{"compound": "α-quartz germanium dioxide", "system": "Hf on the Ge site, charge +1, spin 1/2, about C1 symmetry, nucleus: Ge with 4 O at 1.72 to 1.74 Å, 4.33 Å from the atom with the most spin", "method": "r²SCAN on HSE06 geometries", "remark": "the sign means little, as η is near 1", "nuclear quadrupole coupling constant CQ of ⁷³Ge [MHz]": -9.84}
{"compound": "m-zirconia", "system": "Ge on the Zr site adjacent to Ge on the Zr site, charge -1, spin 1/2, about C1 symmetry, nucleus: Ge with 5 O at 1.85 to 1.97 Å, part of the defect, 4.15 Å from the atom with the most spin", "method": "r²SCAN on HSE06 geometries", "remark": "this charge is never the stable one", "nuclear quadrupole coupling constant CQ of ⁷³Ge [MHz]": -25.5, "spin-up minus spin-down electron count in the atom's Voronoi cell [electrons]": 0.001}